Computed values

alpha-GaN, K replacing Ga, net spin 2 μB at charge 0 and 1 μB at charge -1 / HISS (remark: the spin is unsure; such values missed their lab check) / PL band width W(0 K) for electron capture by the 0 state: 0.43 eV / full width at half maximum of the emission band at 0 K for hole capture at charge -1: 0.42 eV
monoclinic HfO2, Ir replacing Hf, net spin 0 μB at charge -1 and 1 μB at charge -2 / HSE06 hybrid DFT (remark: a lower electronic state was found; one charge is never the lowest (negative U); one vibration describes it poorly; the host also self-traps holes; such values missed their lab check) / full width at half maximum of the emission band at 0 K for hole capture at charge -2: 0.39 eV
beta-Si3N4 [P63/m, #176], Si vacancy, net spin 1 μB at charge -3 and 0 μB at charge -4 / r2SCAN meta-GGA (remark: an unsure charge correction; such values missed their lab check) / PL band width W(0 K) for electron capture by the -3 state: 0.60 eV / full width at half maximum of the emission band at 0 K for hole capture at charge -4: 0.51 eV
InGaZnO4 [P2/m, #10], O vacancy next to N replacing O, with its cations ordered, on the O site with 2 Ga + 2 Zn neighbours at a mean 2.03 Å and the O site with 3 In + 1 Zn neighbours at a mean 2.12 Å, net spin 1 μB at charge +2 and 0 μB at charge +1, in a metastable form at charge +1 / DD-r²SCAN (remark: the pair isn't bound at some charges; such values missed their lab check) / PL band width W(0 K) for electron capture by the +2 state: 0.42 eV / full width at half maximum of the emission band at 0 K for hole capture at charge +1: 0.44 eV
Ge-I, substitutional Ti, net spin 1 μB at charge -1 and 2 μB at charge -2, in a metastable form at charge -1 / HSE06 hybrid DFT (remark: it has rearranged away from the named sites; a lower state was found; one charge would lose its carrier to a band; this level is far from its measurements; such values missed their lab check) / full width at half maximum of the emission band at 0 K for hole capture at charge -2: 0.05 eV
Si-I, substitutional Zn next to substitutional B, net spin 0 μB at charge -1 and 1 μB at charge -2 / HSE06 hybrid DFT (remark: the pair isn't bound at some charges; such values missed their lab check) / full width at half maximum of the emission band at 0 K for hole capture at charge -2: 0.12 eV
alpha-quartz SiO2, vanadium replacing Si, net spin 0 μB at charge +1 and 1 μB at charge 0 / HISS (remark: such values missed their lab check) / PL band width W(0 K) for electron capture by the +1 state: 0.72 eV / full width at half maximum of the emission band at 0 K for hole capture at charge 0: 0.70 eV
4H-SiC, Cd replacing Si, on the hexagonal site of Si, net spin 3 μB at charge +1 and 2 μB at charge 0 / HSE06 hybrid DFT (remark: such values missed their lab check) / PL band width W(0 K) for electron capture by the +1 state: 0.34 eV
β-Ga2O3, Li replacing Ga, on the Ga site with 4 O neighbours at a mean 1.84 Å, net spin 1 μB at charge -1 and 0 μB at charge -2, in a metastable form at charge -2 / HISS (remark: the host also self-traps holes; such values missed their lab check) / full width at half maximum of the emission band at 0 K for hole capture at charge -2: 0.60 eV
zinc-blende GaAs [F-43m], Ru on Ga's site, net spin 1 μB at charge 0 and 2 μB at charge -1 / DD-r²SCAN (remark: the spin is unsure; such values missed their lab check) / full width at half maximum of the emission band at 0 K for hole capture at charge -1: 0.12 eV
3C-GaP, Ru replacing Ga, net spin 1 μB at charge 0 and 2 μB at charge -1 / r2SCAN meta-GGA (remark: the spin is unsure; such values missed their lab check) / PL band width W(0 K) for electron capture by the 0 state: 0.14 eV / full width at half maximum of the emission band at 0 K for hole capture at charge -1: 0.14 eV
α-Al2O3, C interstitial, net spin 1 μB at charge -1 and 0 μB at charge -2 / r2SCAN meta-GGA (remark: such values missed their lab check) / full width at half maximum of the emission band at 0 K for hole capture at charge -2: 0.68 eV
zinc blende Si0.5Ge0.5, Si vacancy, an ordered alloy, net spin 2 μB at charge 0 and 3 μB at charge -1, in a metastable form at charge 0 / HISS (remark: the spin is unsure; such values missed their lab check) / PL band width W(0 K) for electron capture by the 0 state: 0.10 eV / full width at half maximum of the emission band at 0 K for hole capture at charge -1: 0.10 eV